PBEsol+D3(BJ) run on AuAgB2O4 (C2) finished: electron effective mass = 0.81 electron masses